Calculated properties

LAK on r2SCAN geometries run on As-substituted 3C-SiC (F-43m, 1.56% of the C sublattice, dopant concentration 7.6×10²⁰ cm⁻³), non-SOC calculation, ordered array of neutral impurities, host at its undoped r2SCAN lattice constants (remark: the same calculation in HSE06 missed its lab check) finished: calculated energy gap change of the dopant-free host with an equal number of excess electrons in a homogeneous neutralizing background = -0.025 eV, electron effective mass from the plasma frequency (undoped host in jellium, same n) = 0.350 m₀, unscreened plasma frequency of the undoped host with the same number of electrons in a jellium background = 1.72 eV
LAK on r2SCAN geometries run on InAs (space group F-43m) doped with Cd to 1.1×10²¹ cm⁻³ (6.25% substitution of In), periodically repeated neutral impurity, at the pure host's r2SCAN+rVV10 lattice constants, SOC not included (remark: the same calculation in HSE06 missed its lab check) finished: calculated bandgap shift of the undoped host with the same number of holes and a uniform compensating background = 0.009 eV, increase in the absorption threshold energy on adding the same number of holes to the undoped host in jellium = 0.541 eV, optical mass of the pristine host at the same hole density with compensating jellium = 0.521 m₀, unscreened plasma energy of the pristine host with as many holes and a uniform compensating background charge = 1.72 eV
TASK on r2SCAN geometries run on indium-doped Si3Ge (P-4m2) containing 2.5×10²⁰ cm⁻³ of substitutional In_Ge (2.08% of that sublattice), neutral dopants arranged periodically in an ordered alloy, fixed undoped r2SCAN cell, without spin-orbit interaction (remark: the same calculation in HSE06 missed its lab check) finished: calculated bandgap shift of the undoped host with the same number of holes and a uniform compensating background = 0.006 eV, optical mass of the pristine host at the same hole density with compensating jellium = 0.287 m₀, unscreened plasma energy of the pristine host with as many holes and a uniform compensating background charge = 1.10 eV
LAK on r2SCAN geometries run on SiGe (F-43m) with Bi on 0.926% of the Ge sites (2.2×10²⁰ cm⁻³), ordered alloy, periodic array of neutral dopants, at the undoped r2SCAN lattice, no spin-orbit coupling (remark: the same calculation in HSE06 missed its lab check) finished: calculated energy gap change of the dopant-free host with an equal number of excess electrons in a homogeneous neutralizing background = -0.001 eV, electron effective mass from the plasma frequency (undoped host in jellium, same n) = 0.319 m₀, unscreened plasma frequency of the undoped host with the same number of electrons in a jellium background = 0.968 eV
HSE06 on r2SCAN geometries run on 4H-SiC (P63mc) with Ga on 2.78% of the Si sites (1.3×10²¹ cm⁻³), periodic array of neutral dopants, site beside 4 C (hexagonal), at the undoped r2SCAN lattice, site symmetry 3m, no spin-orbit coupling (remark: this method missed its lab check; another form is close in energy, and other methods may prefer it) finished: calculated bandgap shift of the undoped host with the same number of holes and a uniform compensating background = -0.039 eV, optical mass of the pristine host at the same hole density with compensating jellium = 0.962 m₀, unscreened plasma energy of the pristine host with as many holes and a uniform compensating background charge = 1.39 eV
LAK on r2SCAN geometries run on Si3Ge (P-4m2) with P on 12.5% of the Ge sites (1.5×10²¹ cm⁻³), ordered alloy, periodic array of neutral dopants, at the undoped r2SCAN lattice, no spin-orbit coupling (remark: the same calculation in HSE06 missed its lab check) finished: calculated energy gap change of the dopant-free host with an equal number of excess electrons in a homogeneous neutralizing background = 0.001 eV
LAK on r2SCAN geometries run on β-Ga2O3 (C2/m) with Hf on 4.17% of the Ga sites (1.6×10²¹ cm⁻³), periodic array of neutral dopants, site beside 6 O, at the undoped r2SCAN lattice, site symmetry m, no spin-orbit coupling (remark: the same calculation in HSE06 missed its lab check) finished: calculated energy gap change of the dopant-free host with an equal number of excess electrons in a homogeneous neutralizing background = -0.009 eV, optical gap widening in a charged cell of the undoped host with as many extra electrons and a uniform positive background = 1.345 eV, electron effective mass from the plasma frequency (undoped host in jellium, same n) = 0.482 m₀, unscreened plasma frequency of the undoped host with the same number of electrons in a jellium background = 2.13 eV
LAK on r2SCAN geometries run on 4H-SiC (P63mc) doped with 7.6×10²⁰ cm⁻³ P (1.56% of the Si sublattice), periodically repeated neutral dopants, k site coordinated by 4 C, r2SCAN lattice constants of the pristine host, site symmetry 3m, no SOC (remark: the same calculation in HSE06 missed its lab check; another form is close in energy, and other methods may prefer it) finished: calculated energy gap change of the dopant-free host with an equal number of excess electrons in a homogeneous neutralizing background = -0.019 eV, electron effective mass from the plasma frequency (undoped host in jellium, same n) = 0.432 m₀, unscreened plasma frequency of the undoped host with the same number of electrons in a jellium background = 1.55 eV
TASK on r2SCAN geometries run on Si:Te (Fd-3m, 3.12 at.% substitutional, N_Te = 1.5×10²¹ cm⁻³), non-SOC calculation, ordered array of neutral impurities, host at its undoped r2SCAN lattice constants (remark: the same calculation in HSE06 missed its lab check) finished: calculated energy gap change of the dopant-free host with an equal number of excess electrons in a homogeneous neutralizing background = -0.067 eV, electron effective mass from the plasma frequency (undoped host in jellium, same n) = 0.359 m₀, unscreened plasma frequency of the undoped host with the same number of electrons in a jellium background = 3.45 eV
TASK on r2SCAN geometries run on β-Ga2O3 (C2/m) with Si on 2.5% of the Ga sites (9.5×10²⁰ cm⁻³), periodic array of neutral dopants, site beside 4 O, at the undoped r2SCAN lattice, no spin-orbit coupling (remark: the same calculation in HSE06 missed its lab check) finished: calculated energy gap change of the dopant-free host with an equal number of excess electrons in a homogeneous neutralizing background = -0.034 eV, optical gap widening in a charged cell of the undoped host with as many extra electrons and a uniform positive background = 0.953 eV, electron effective mass from the plasma frequency (undoped host in jellium, same n) = 0.437 m₀, unscreened plasma frequency of the undoped host with the same number of electrons in a jellium background = 1.73 eV
TASK on r2SCAN geometries run on GaN (P63mc) with Be on 6.25% of the Ga sites (2.7×10²¹ cm⁻³), periodic array of neutral dopants, at the undoped r2SCAN lattice, no spin-orbit coupling (remark: the same calculation in HSE06 missed its lab check) finished: calculated bandgap shift of the undoped host with the same number of holes and a uniform compensating background = 0.077 eV, increase in the absorption threshold energy on adding the same number of holes to the undoped host in jellium = 0.566 eV, optical mass of the pristine host at the same hole density with compensating jellium = 1.40 m₀, unscreened plasma energy of the pristine host with as many holes and a uniform compensating background charge = 1.64 eV
HSE06 on r2SCAN geometries run on 3C-SiC (F-43m) with Te on 1.56% of the Si sites (7.6×10²⁰ cm⁻³), periodic array of neutral dopants, at the undoped r2SCAN lattice, no spin-orbit coupling (remark: this method missed its lab check) finished: calculated energy gap change of the dopant-free host with an equal number of excess electrons in a homogeneous neutralizing background = -0.058 eV, electron effective mass from the plasma frequency (undoped host in jellium, same n) = 0.357 m₀, unscreened plasma frequency of the undoped host with the same number of electrons in a jellium background = 2.41 eV